DFT results

L10 NiPt (space group P4/mmm) by DFT (PBEsol) → magnetic moment per atom 0.54 μ_B/atom; vs experiment: NiPt (disordered, Fm-3m): saturation moment per atom 0.25 μB (disordered, vibrating sample magnetometer)
Cu$_2$Se (space group Cmcm) by PBE+D3(BJ)+SOC → average DOS within approximately ±0.4 eV of the Fermi level 0.083 states/eV per atom
MgCd$_2$ZnS$_2$O$_2$ (space group Amm2) by DFT (PBE) → enthalpy of formation -1.17 eV atom⁻¹
HgCdSeTe (space group R3m) by hybrid DFT (HSE06) → calculated E$_g$^dir 0.300 eV